Simulation summary

With derived from a calculation of effective masses (r2SCAN on HSE06+D3's structure, without spin-orbit coupling), we obtain for hexagonal MoS₂ (P6₃/mmc, hexagonal) a mean electron mass within the layers in r2SCAN of 0.60 mₑ.
Calculations on orthorhombic TlOCl (Pmmn, orthorhombic) with derived from a calculation of effective masses (r2SCAN on HSE06+D3's structure, without spin-orbit coupling) yield a mean electron mass within the layers in r2SCAN of 0.25 mₑ.
Calculations on hexagonal GaSeCl (P6₃mc, hexagonal) with derived from a calculation of effective masses (r2SCAN on HSE06+D3's structure, without spin-orbit coupling) yield a mean electron mass within the layers in r2SCAN of 0.16 mₑ.